DFT results

GFN1-xTB (tight binding) run on monoclinic AlGa3NPAs2 (Cm) finished: VRH shear modulus G = 35.94 GPa, Hill Young's modulus EH = 91.78 GPa, mixing enthalpy with respect to I-42m Ga4NPAs2 and I-42m Al4NPAs2 = -34.42 meV per atom, Poisson's ratio (Hill) = 0.277, Vickers hardness (empirical model) = 5.427 GPa, polycrystalline longitudinal sound velocity = 5.082 km/s
DFT (r2SCAN) run on Ir2RhAl8, (001) film, ca. 11 Å thick, in the ordered crystal's own setting finished: work function = 4.67 eV